At the rev-vdW-DF2//r²SCAN+rVV10 level, the etch step (*O)SiF3 + HF(g) + NH3(g) → *OH + NH3(g) + SiF4(g) (HF breaking the last Si-O back bond, with NH3 as the proton's relay; once the site has reacted with 2 HF) on non-crystalline SiO2 with free OH at an areal density of 1.4 nm⁻² (at the Si that starts bonded to F at 1.56, F at 1.57, F at 1.58 and O at 1.59 Å, whose 1.59 Å bond breaks, 1.45 nm² cell) (remark: r2SCAN+rVV10 missed its lab check on barriers; a barrierless path may exist; a higher saddle may lie on the way; one patch of a glass that a learned potential made; one site of one small amorphous model; the saddle covers only a later part of the step; the surface is metastable, as it has a lower form) shows an activation barrier (from the start of the path) of 0.49 eV, a transition-state energy (relative to the separated reactants) of -1.04 eV and an overall barrier (largest rise from any state to a later one, desorption included) of 1.56 eV.